First-principles data

Calculations on N substituting for S in Li4SSe (space group P4/mmm) (1 in 4) with GGA-PBEsol yield a substitution energy of 4.75 eV.
With r2SCAN+D3(BJ)-ATM, we obtain for the point defect Cl_{S} (site 5 of 7) in TaW3S7Se (space group Pm) (site fraction 1/28) a substitution energy of -0.28 eV.
Calculations on I substituting for Te in Y5Ni2Te (space group Fmmm) (1 in 4) with SevenNet-0 (machine-learned potential) yield a substitution energy of 1.12 eV.
With vdW-DF2, we obtain for the point defect Zn_{Ga} in SrIn6Ga2 (space group P4/mmm) (site fraction 1/8) (remark: doubtful: it includes the strain energy of another functional's geometry) a substitution energy of 0.03 eV.